| Compound | Space group | System | Functional | Result |
|---|---|---|---|---|
| Ti6N2O | P-31m | (10-10)-oriented surface, thickness t = 4.5 Å | r2SCAN | mean nearest-neighbor separation 1.958 angstrom; distance between the top and bottom atomic planes of the slab 2.882 angstrom; closest atom–atom distance 1.900 angstrom |
| NaInSi2O6 | C2/c | (001) surface, 10.3 Å film | vdW-DF2 | computed direct gap Eg,dir 1.093 eV |
| Sn2S3Te | C2/m | sheet, 1 layer | HSE06+D3 | mean nearest-neighbor separation 2.619 angstrom; out-of-plane distance between the outermost atoms 3.706 angstrom; a-axis length 7.506 angstrom; cell parameter along the b axis 13.01 angstrom |
| InGa5AsSb5 | P2 | neutral As-on-Sb antisite (site 2 of 3), 24-atom cell | HSE06 | computed maximum bandgap in the neighbourhood of the Fermi energy 0.365 eV; computed energy gap between occupied and unoccupied states 0.365 eV |
| Zn2Pd3O8 | C2/m | neutral native Pd interstitial (Pd_i), 26-atom host supercell, chemical potentials taken from the elemental phases | r2SCAN | E_form 2.25 eV |
| barium disilicide | P6/mmm | Cs atom occupying a Ba lattice site (Cs_Ba), doped with 4.17% cesium | r²SCAN-L | density of states within about 0.4 eV of the Fermi energy 0.540 states/eV per atom |
| SbTaO4 | Pnna | Mo atom occupying a Ta lattice site (Mo_Ta), substituted fraction x = 1/8 | DD-r²SCANH | computed energy gap between occupied and unoccupied states 2.523 eV; net spin magnetic moment per cell 1 μ_B; highest spin moment of any atom 0.532 μ_B |
| Al3Ga2IrSc3 | P-62m | - | PBEsol | second-order elastic constant C33 201.0 GPa; second-order elastic constant C44 94.91 GPa; Voigt-Reuss-Hill Poisson ratio ν_VRH 0.221; longitudinal sound velocity vl (polycrystalline) 6.005 km/s; speed of sound (shear waves, polycrystal) 3.596 km/s; ΘD (elastic) 458.2 K |